DFT results

Sn₃Ge₃Si (space group Cm, No. 8), neutral antisite germanium on the silicon sublattice (site 1 of 2), periodic cell with 42 atoms / r2SCAN / average outward displacement of the defect's nearest neighbors: 0.048 Å / greatest distance moved by any host atom: 0.048 Å
InAu₂Pd (space group P4/mmm, No. 123), neutral indium vacancy defect, periodic cell with 32 atoms / r2SCAN / average outward displacement of the defect's nearest neighbors: -0.056 Å / greatest distance moved by any host atom: 0.109 Å
CrMoTa₄ (space group P4/mmm, No. 123), neutral antisite tantalum on the chromium sublattice, periodic cell with 24 atoms / r2SCAN / average outward displacement of the defect's nearest neighbors: 0.059 Å / greatest distance moved by any host atom: 0.060 Å
Pb₇S₂Se₂Te₃ (space group C2/m, No. 12), neutral tellurium vacancy defect (site 2 of 2), periodic cell with 42 atoms / r2SCAN / average outward displacement of the defect's nearest neighbors: -0.147 Å / greatest distance moved by any host atom: 0.157 Å
In₃Rh₄Mg (space group I4/mmm, No. 139), neutral antisite magnesium on the indium sublattice (site 1 of 2), periodic cell with 32 atoms / r2SCAN / average outward displacement of the defect's nearest neighbors: -0.006 Å / greatest distance moved by any host atom: 0.049 Å
IrTi₃ (space group Immm, No. 71), neutral iridium vacancy defect, periodic cell with 36 atoms / r2SCAN / average outward displacement of the defect's nearest neighbors: -0.135 Å / greatest distance moved by any host atom: 0.179 Å
Ag₃Ca₅ (space group Fmmm, No. 69), neutral antisite calcium on the silver sublattice (9-fold site), periodic cell with 32 atoms / r2SCAN / average outward displacement of the defect's nearest neighbors: 0.209 Å / greatest distance moved by any host atom: 0.261 Å
Ga₄BaO₇ (space group C2/c, No. 15), neutral gallium vacancy defect (site 2 of 2), periodic cell with 24 atoms / HSE06 / average outward displacement of the defect's nearest neighbors: 0.153 Å / greatest distance moved by any host atom: 0.428 Å
In₃PdPt₁₂ (space group P4/mmm, No. 123), neutral indium vacancy defect (site 2 of 2), periodic cell with 32 atoms / r2SCAN / average outward displacement of the defect's nearest neighbors: -0.062 Å / greatest distance moved by any host atom: 0.109 Å
Ti₂ZrHf₃N₆ (space group P4/mmm, No. 123), neutral antisite zirconium on the titanium sublattice, periodic cell with 48 atoms / r2SCAN / average outward displacement of the defect's nearest neighbors: 0.053 Å / greatest distance moved by any host atom: 0.062 Å
Zn₄ScLa₃ (space group P4/mmm, No. 123), neutral antisite zinc on the lanthanum sublattice (12-fold site), periodic cell with 32 atoms / r2SCAN / average outward displacement of the defect's nearest neighbors: -0.333 Å / greatest distance moved by any host atom: 0.511 Å
LiSb₃O₈ (space group P2₁/c, No. 14), neutral lithium vacancy defect, periodic cell with 48 atoms / r2SCAN / average outward displacement of the defect's nearest neighbors: 0.035 Å / greatest distance moved by any host atom: 0.045 Å
Rb5CoTeO2 (space group P4/mmm), neutral Rb vacancy (10-fold site), 36-atom cell / r2SCAN / average outward displacement of the defect's nearest neighbors: 0.084 Å / greatest distance moved by any host atom: 0.245 Å
AuSbS₂ (space group P1̄, No. 2), neutral sulfur vacancy defect (site 2 of 2), periodic cell with 32 atoms / r2SCAN+D3(BJ) / average outward displacement of the defect's nearest neighbors: -0.202 Å / greatest distance moved by any host atom: 0.971 Å
AlZn₂Rh₄Ti (space group P4/mmm, No. 123), neutral antisite aluminum on the rhodium sublattice, periodic cell with 32 atoms / r2SCAN / average outward displacement of the defect's nearest neighbors: 0.067 Å / greatest distance moved by any host atom: 0.113 Å
Al₃Ga₂N₅ (space group I4̄m2, No. 119), neutral nitrogen vacancy defect (next to 4 Ga), periodic cell with 50 atoms / HSE06 / average outward displacement of the defect's nearest neighbors: -0.070 Å / greatest distance moved by any host atom: 0.143 Å
CaH₂CdO₂Cl₂ (space group P3m1, No. 156), neutral antisite cadmium on the calcium sublattice, periodic cell with 32 atoms / HSE06 / average outward displacement of the defect's nearest neighbors: -0.087 Å / greatest distance moved by any host atom: 0.217 Å
NbBa₂N₃ (space group C2/c, No. 15), neutral nitrogen vacancy defect (site 4 of 4), periodic cell with 24 atoms / r2SCAN / average outward displacement of the defect's nearest neighbors: 0.113 Å / greatest distance moved by any host atom: 0.188 Å
AgAu₂Pd₉ (space group P4/mmm, No. 123), neutral gold vacancy defect, periodic cell with 24 atoms / r2SCAN / average outward displacement of the defect's nearest neighbors: -0.051 Å / greatest distance moved by any host atom: 0.083 Å
HgPbBaO₂Br₂ (space group Cm, No. 8), neutral oxygen vacancy defect (4-fold site), periodic cell with 28 atoms / HSE06 / average outward displacement of the defect's nearest neighbors: -0.433 Å / greatest distance moved by any host atom: 0.448 Å
Hf₆O (space group R3̄, No. 148), neutral oxygen vacancy defect, periodic cell with 28 atoms / r2SCAN / average outward displacement of the defect's nearest neighbors: -0.004 Å / greatest distance moved by any host atom: 0.017 Å
Al₆P₃AsSb₂ (space group Pm, No. 6), neutral phosphorus vacancy defect (site 1 of 3), periodic cell with 24 atoms / r2SCAN / average outward displacement of the defect's nearest neighbors: -0.258 Å / greatest distance moved by any host atom: 0.745 Å
Hf₂AsP (space group P6₃/mmc, No. 194), neutral arsenic vacancy defect, periodic cell with 32 atoms / r2SCAN / average outward displacement of the defect's nearest neighbors: 0.054 Å / greatest distance moved by any host atom: 0.063 Å
LaF₂I (space group R3̄m, No. 166), neutral fluorine vacancy defect (6-fold site), periodic cell with 32 atoms / r2SCAN+D3(BJ) / average outward displacement of the defect's nearest neighbors: -0.086 Å / greatest distance moved by any host atom: 0.169 Å
Mg3CuAl3Ge2 (space group P31m), neutral Al vacancy, 27-atom cell / r2SCAN / average outward displacement of the defect's nearest neighbors: -0.038 Å / greatest distance moved by any host atom: 0.163 Å
GaIr₄La₂Si₃ (space group P4̄m2, No. 115), neutral iridium vacancy defect (site 2 of 3), periodic cell with 30 atoms / r2SCAN / average outward displacement of the defect's nearest neighbors: -0.040 Å / greatest distance moved by any host atom: 0.129 Å
PtPdRb₂O₄ (space group Pm, No. 6), neutral rubidium vacancy defect (next to 6 O and 3 Pt), periodic cell with 32 atoms / r2SCAN / average outward displacement of the defect's nearest neighbors: 0.109 Å / greatest distance moved by any host atom: 0.223 Å
NiInAg₂F₈ (space group P2/m, No. 10), neutral antisite indium on the silver sublattice, periodic cell with 24 atoms / rVV10 / average outward displacement of the defect's nearest neighbors: -0.222 Å / greatest distance moved by any host atom: 0.554 Å
CuPt₂ (space group P1̄, No. 2), neutral copper vacancy defect (next to 2 Cu and 10 Pt), periodic cell with 36 atoms / r2SCAN / average outward displacement of the defect's nearest neighbors: -0.021 Å / greatest distance moved by any host atom: 0.031 Å
Ge₃Si₃N₈ (space group Cc, No. 9), neutral silicon vacancy defect (site 1 of 3), periodic cell with 28 atoms / r2SCAN / average outward displacement of the defect's nearest neighbors: 0.173 Å / greatest distance moved by any host atom: 0.290 Å
Ga₇P₄AsSb₂ (space group Cm, No. 8), neutral antisite arsenic on the antimony sublattice (site 2 of 2), periodic cell with 28 atoms / r2SCAN / average outward displacement of the defect's nearest neighbors: -0.126 Å / greatest distance moved by any host atom: 0.150 Å
Zn₄AuZr (space group P6/mmm, No. 191), neutral antisite zinc on the zirconium sublattice, periodic cell with 36 atoms / r2SCAN / average outward displacement of the defect's nearest neighbors: -0.060 Å / greatest distance moved by any host atom: 0.088 Å